Simulation summary

When the reactant complex of the gas-phase oxidative addition Ir(acac)(cod) + N2H4 → Ir(acac)(NH2)2(cod) (singlet; acac: acetylacetonate, cod: 1,5-cyclooctadiene) is calculated with ωB97X-D3(BJ), the interatomic distance for the N–N bond that undergoes cleavage is 1.43 Å, the Mayer bond order of the N-N bond cleaved in the reaction is 1.06, the Ir–N distance for the shorter bond formed in the reaction is 2.32 Å, the Ir–N bond order (Mayer) for the shorter of the bonds formed in the reaction is 0.32, the Ir–N bond length (longer bond formed by the reaction) is 3.21 Å and the Mayer bond order of the longer Ir-N bond formed in the reaction is 0.02.
We ran HSE06 ΔSCF on r²SCAN+rVV10 geometries on an Al atom (in C2H6Al; bonded to 2 C, and to Br of the surface) of reacted AlMe3 (split into C2H6AlBr (with Br from the slab, with no bond to the surface) and CH3 (on Si)) on (2×1)-reconstructed Si(100) surface with each dimer atom capped by one Br (θ = 0.85 nm⁻²) (remark: not checked against measurements; other products may be lower) and found that its EB(Al 2p3/2) − EB(Al 2p3/2, Al bonded to 3 C in gaseous AlMe3) is -0.13 eV.